According to DFT (r2SCAN), YCrB4-type ErAlB4 has a mean atomic volume of 10.0 Å³/atom.
At the hybrid DFT (HSE06) level, BiCl3 (space group Fddd) shows a calculated smallest direct band-gap energy Eg,dir of 4.38 eV.
At the DFT (r2SCAN) level, In(OH)2F (space group Cc) shows a net spin moment of 0.00 μB/atom.
At the DFT-PBEsol level, Ni31Ge6Si6 (space group P321) shows a mean atomic volume of 10.9 Å³/atom.
At the DFT (r2SCAN) level, KCdP (space group P4/nmm) shows a mean atomic volume of 25.8 Å³/atom.
According to DFT (r2SCAN), LiBaPO4(11-20) (space group P63) has a surface formation energy of 0.80 J m-2.
According to r2SCAN+rVV10, LiTh2Te3 (space group P-3m1) has a net spin moment of 0.00 μB/atom.
At the PBEsol level, HfO2: polar orthorhombic HfO2 with 1 La, 1 O and 1 Ta added, and 2 Hf removed, in charge state −2, structure 244829 shows an E − E_initial of 0.47 eV.
At the DFT (r2SCAN) level, FeSi2 (space group C2/m) (remark: the magnetic order is undecided) shows a maximum local magnetic moment of 0.15 Bohr magnetons, a magnetisation μ0M of 0.04 T, an abs(P(EF)) of 54 % and an energy of the lowest non-ferromagnetic order relative to the ferromagnetic state of 0.0 meV per magnetic atom.
At the DFT-PBE level, Ba2ZnO2Se (space group P4/mmm) shows a mean atomic volume of 21.1 Å³/atom.
According to hybrid DFT (HSE06), SmVB4 (space group Pbam) (remark: 4f levels left out) has a calculated bandgap of 0.00 eV.
According to DFT-PBE, Ba3Cu2Au2(0 1 0) (space group Immm) has an E_vac − EF of 2.16 eV.
According to an optimally tuned hybrid (PBE-based), BaSc2Te4 (space group Pnma) has a tuned fraction of short-range exact exchange of 37.8 % and a second central moment of the Wannier function used in the tuning procedure of 3.47 Å².
At the DFT (r2SCAN) level, Ni4GaGe3 (space group R3) shows an E_f of -0.18 eV atom⁻¹.
At the r2SCAN+rVV10 level, CaPb(OH)4 (space group P2/m) shows a net spin moment of 0.00 μB/atom.
At the DFT-PBE level, the (10-11) surface of LaY (space group P63/mmc) shows an E_vac − EF of 3.04 eV.
According to the study of a defect (r2SCAN+rVV10, against HSE06's band edges), the H self-interstitial (H_{i}) in Li2PdH6 (space group Fm-3m) has a ΔEf of the defect at midgap under optimal growth conditions for its formation of 0.27 eV and a defect formation energy of the +1 hydrogen interstitial at the valence band edge with respect to gaseous H2 of -0.50 eV.
According to DFT (r2SCAN), NiRhBi2(10-11) (space group P-3m1) (ISPIN = 1) has an E_vac − EF of 4.25 eV.
According to rev-vdW-DF2, PaTe3 (space group P21/m) has a mean atomic volume of 31.8 Å³/atom.
At the r2SCAN+rVV10 level, anhydrite (CaSO4) (space group Cmcm) shows a net spin moment of 0.00 μB/atom.
According to r2SCAN+rVV10, BaLa2O2F4 (space group P-3m1) has a mean atomic volume of 16.9 Å³/atom.
At the PBEsol level, SiO2: α-quartz with 2 F and 2 H added, and 1 O removed, in charge state +2, structure f66a14 shows an E − E_initial of -0.96 eV.
According to r2SCAN+rVV10, CsSrH3 (space group Pm-3m) has a net spin moment of 0.00 μB/atom.
According to DFT (r2SCAN), PbBiF5 (space group Pm) has a mass per unit volume of 7.56 g/cm^3, an E_hull (compound itself excluded from the hull) of 51 meV/atom and an atomization energy per atom of 3.91 eV atom⁻¹.